Co$_{2}$ZnGa (P4/mmm) was studied in r2SCAN meta-GGA, where its real part of the dielectric constant at a wavelength of 633 nm equals 1.8 and its ε$_{2}$ at 633 nm equals 19.
ZrSn2F8 (C2/m) was studied in HSE06 hybrid DFT, where its calculated minimum direct energy gap equals 5.24 eV, its calculated E$_{gap}$ with SO coupling equals 4.85 eV and its calculated minimum vertical band gap in the presence of SOC equals 5.21 eV.
Within r²SCAN+rVV10, Ba$_{4}$BiP (P4/mmm) is found to have a Ba 5d projected DOS at the Fermi level (states/eV per Ba atom) of 0.60, a Bi 6s projected DOS at the Fermi level (states/eV per Bi atom) of 0.019, a Bi 6p projected DOS at the Fermi level (states/eV per Bi atom) of 0.083 and a P 3p projected DOS at the Fermi level (states/eV per P atom) of 0.068.
Na$_{3}$Ac$_{2}$PuSe$_{6}$ (C2/m) was studied in r²SCAN+rVV10, where its average electron effective mass equals 20.00 m_0.
HgCr$_{2}$O$_{7}$ (P3$_{2}$) was studied in r²SCAN+rVV10, where its incompressibility equals 39 GPa.
Within r²SCAN+rVV10, Ca$_{2}$ScZrSb$_{4}$ (P2/m) is found to have an electron occupation of the 5p subshell per antimony atom of 4.2 and an occupied Sb 5p band center relative to the Fermi level of -1.78 eV.
Ag$_{4}$Al$_{7}$ (C2/m) was studied in r2SCAN meta-GGA, where its C$_{abs}$/V of a small sphere in water (400–700 nm) equals 6.8 μm²/μm³ and its C$_{abs}$/V of a small sphere in water (700–1350 nm) equals 1.9 μm²/μm³.
Cu$_{2}$S (copper(I) sulfide) (P4$_{3}$2$_{1}$2) was studied in r2SCAN meta-GGA, where its energy above hull (E$_{hull}$) equals 25 meV atom⁻¹, its cohesive energy of the solid equals 3.78 eV per atom and its D$_{calc}$ equals 6.05 g/cm3. Measurements on it find a density of 5.93 g/cm³ (tetragonal, quenched high-pressure form, specific gravity). Measurements on Cu2S (phase not stated) find a cohesive energy of 3.55 eV per atom (heats of formation).
Y2Ru3Sn5 (Ibam) was studied in r2SCAN meta-GGA, where its R at λ = 450 nm equals 47 %, its R at λ = 550 nm equals 46 %, its R at λ = 633 nm equals 47 % and its R at λ = 650 nm equals 47 %.
Li$_{3}$Mg$_{2}$WO$_{6}$ (C2/m) was studied in r²SCAN+U shifted to the HSE06 gap, where its refractive index n along [010] at λ = 589 nm equals 1.77, its refractive index approximately perpendicular to (001) at a wavelength of 589 nm equals 1.97 and its n (λ = 589 nm, E at 9° to a) equals 2.21.
MnCm$_{6}$Si$_{2}$S$_{14}$ (P3) was studied in r2SCAN meta-GGA, where its electron occupation of the 3p subshell per sulfur atom equals 4.6 and its mean energy of the filled sulfur 3p states measured from the valence band edge equals -2.86 eV.
YAg8Zn4 (I4/mmm) was studied in r2SCAN meta-GGA, where its DOS at the Fermi level equals 0.35 per eV per atom.